Simulation summary

Calculations on Sn₂Rh₃Zr₃Li₃Si (Imm2) with r2SCAN+rVV10 yield an enthalpy of formation of -0.83 eV per atom.